crystal & functional & remark & result \\
\hline
single rhenium atom on free-standing graphene with a four-atom vacancy centred on one C with its three neighbours, its 6 edge atoms each bonded to one H & rev-vdW-DF2 on r2SCAN+rVV10 geometries & the same calculation in r2SCAN+rVV10 missed its lab check & energy at the top of the pass-through path measured from the adatom state on the pristine monolayer -1.71 eV \\
single Re atom on suspended single-layer 1H-MoS2 with one V_S in the top face & HSE06+rVV10 on r2SCAN+rVV10 geometries & the same calculation in r2SCAN+rVV10 missed its lab check; a lower state that displaces an atom of the sheet isn't counted & energy of the lowest-energy site referenced to the adatom on the pristine sheet -3.38 eV \\